Crystal & System & Method & Remark & ΔE_VBM with respect to the wurtzite phase (aligned at anion sites) [eV] & Conduction-band offset relative to the wurtzite phase, aligned at the anions [eV] \\
\hline
Be-Hf codoped zincblende GaN with 12.5% and 12.5% of the cations replaced, respectively & unstressed, disorder represented by a single Ga36Be6Hf6N48 quasirandom cell & HSE06 on r2SCAN+rVV10 geometries & not checked against measurements & -0.22 & -0.10 \\
ZnO with 8.33% cation-site Sc doping compensated by 4.17% cation-site vacancies in the layered-hexagonal (h-BN-type) phase, layers held planar & unstressed, disorder represented by a single Zn42Sc4O48 quasirandom cell & HSE06 on r2SCAN+rVV10 geometries & not checked against measurements & -0.06 & 0.03 \\
sphalerite-structure BeO:Zn (33.3 at.% of cations) & unstressed, disorder represented by a single Be32Zn16O48 quasirandom cell & HSE06 on r2SCAN+rVV10 geometries & not checked against measurements & -0.09 & -0.14 \\
planar-constrained hexagonal h-ZnO with 25% of the cations replaced by Na and 25% by Al & unstressed, disorder represented by a single Zn24Na12Al12O48 quasirandom cell & HSE06 on r2SCAN+rVV10 geometries & not checked against measurements & -0.19 & 0.18 \\